compound & case & theory & remark & result \\
\hline
HF-covered 4H-SiC(11$\bar{2}$0) (14.9 HF per nm², starting from the bare surface) & removal of one surface atom as SiF4(g), surface unit cell of 1.07 nm² & r²SCAN+rVV10 & not checked against measurements; a rebuilt layer, which a real surface needn't reach; an upper bound & lowest-energy removal cost among the sites examined, any ligands taken off the surface 3.20 eV \\
amorphous ternary oxide containing gallium and zinc in a mole ratio of 2 to 1 & O atom (bonded to 2 Ga and 1 Zn; 3.67 Å from the defect) at an O vacancy (charge +2; the missing O was bonded to 2 Ga and 1 Zn; nearest metals Zn at 1.8 Å, Ga at 2.1 Å, Ga at 2.6 Å, Zn at 3.0 Å and Ga at 3.3 Å) & r2SCAN & not checked against measurements; a learned potential made the glass; without the cell's charged background, about 0.2 eV higher per unit of positive charge; with the core hole its sign may differ & initial-state O 1s binding energy relative to the average for oxygen in the defect-free film -0.19 eV; O 1s BE shift (initial state only, same atom, defective minus pristine) 0.19 eV \\